Calculated properties

With r²SCAN with HSE06 band edges, we obtain for AgSnO(AsO4) in C2/c, #15 (remark: only lower bounds) a p-type limit of EF − EV of 0.40 eV and a depth of the n-type pinning level below EC of 0.30 eV.
With r²SCAN with HSE06 band edges, we obtain for La2ZnTiO6 in P21/c a p-type limit of EF − EV of 1.62 eV and a depth of the n-type pinning level below EC of 1.17 eV.
Calculations on In2AsP in I-42d, #122 with r²SCAN+rVV10 with HSE06 band edges yield a p-type limit of EF − EV of -0.52 eV and a depth of the n-type pinning level below EC of -1.02 eV.
With r²SCAN with HSE06 band edges, we obtain for Sr2Zn2O2SeS in P3m1, #156 a p-type limit of EF − EV of 0.36 eV and a depth of the n-type pinning level below EC of 0.08 eV.
With r²SCAN with HSE06 band edges, we obtain for wurtzite-derived Mg2PN3 a p-type limit of EF − EV of -0.10 eV and a depth of the n-type pinning level below EC of 1.24 eV.
With r²SCAN+rVV10 with HSE06 band edges, we obtain for stibioclaudetite (SbAsO3) in P21/c a p-type limit of EF − EV of 0.93 eV.
With r²SCAN with HSE06 band edges, we obtain for BaAs2O6 in C2/c, #15 (remark: only lower bounds) a p-type limit of EF − EV of 1.33 eV and a depth of the n-type pinning level below EC of 0.84 eV.
Calculations on stannite CuZn2GaSe4 with r²SCAN with HSE06 band edges yield a p-type limit of EF − EV of 0.26 eV and a depth of the n-type pinning level below EC of 0.55 eV.
Calculations on Mg6SeS5 in C2/m, #12 with r²SCAN with HSE06 band edges yield a p-type limit of EF − EV of 0.21 eV and a depth of the n-type pinning level below EC of 0.08 eV.
Calculations on Sr2ZnS3 in Pnma with r²SCAN with HSE06 band edges yield a p-type limit of EF − EV of -0.01 eV and a depth of the n-type pinning level below EC of 0.58 eV.
Calculations on NbSeCl3 in P2/c with r²SCAN+rVV10 with HSE06 band edges yield a p-type limit of EF − EV of -0.53 eV and a depth of the n-type pinning level below EC of 0.01 eV.
Calculations on Au2(Se2O5)(SeO3)2 in C2/c, #15 with r²SCAN with HSE06 band edges (remark: only lower bounds) yield a p-type limit of EF − EV of 0.73 eV.
Calculations on Cu2GaAlSe4 in I-42m with r²SCAN with HSE06 band edges yield a p-type limit of EF − EV of -0.34 eV and a depth of the n-type pinning level below EC of 0.46 eV.
With r²SCAN with HSE06 band edges, we obtain for Nd(SO4)(OH) in P21/c, #14 (remark: only lower bounds) a p-type limit of EF − EV of 1.85 eV and a depth of the n-type pinning level below EC of 2.86 eV.
Calculations on type-II clathrate Ge in Fd-3m with r²SCAN with HSE06 band edges yield a p-type limit of EF − EV of -0.22 eV and a depth of the n-type pinning level below EC of -1.01 eV.
Calculations on Ba7Zr(BO3)6 in R-3, #148 with r²SCAN with HSE06 band edges (remark: only lower bounds) yield a p-type limit of EF − EV of 1.46 eV and a depth of the n-type pinning level below EC of 1.30 eV.
Calculations on La3CoWO6S3 in P63/m, #176 with r²SCAN with HSE06 band edges (remark: only lower bounds) yield a p-type limit of EF − EV of 0.15 eV and a depth of the n-type pinning level below EC of 0.28 eV.
With r²SCAN+rVV10 with HSE06 band edges, we obtain for Ag2HgSnTe2S2 in C2, #5 a p-type limit of EF − EV of 0.18 eV and a depth of the n-type pinning level below EC of -0.09 eV.
With r²SCAN with HSE06 band edges, we obtain for ZnAlON in Pmc21, #26 a p-type limit of EF − EV of 1.58 eV.
Calculations on CaMgGe in Pnma, #62 with r²SCAN with HSE06 band edges yield a p-type limit of EF − EV of -1.15 eV and a depth of the n-type pinning level below EC of -0.53 eV.
Calculations on dolomite-type CaSn(BO3)2 with r²SCAN with HSE06 band edges (remark: only lower bounds) yield a p-type limit of EF − EV of 1.26 eV and a depth of the n-type pinning level below EC of 0.83 eV.
Calculations on Li4SrP2 in R-3m, #166 with r²SCAN with HSE06 band edges yield a p-type limit of EF − EV of -0.29 eV and a depth of the n-type pinning level below EC of -0.65 eV.
Calculations on chalcopyrite CuAlS2 in I-42d, #122 with r²SCAN with HSE06 band edges yield a p-type limit of EF − EV of -0.26 eV and a depth of the n-type pinning level below EC of 1.48 eV.
With r²SCAN with HSE06 band edges, we obtain for BaGeTeO6 in P312, #149 (remark: only lower bounds) a p-type limit of EF − EV of 1.86 eV and a depth of the n-type pinning level below EC of 0.51 eV.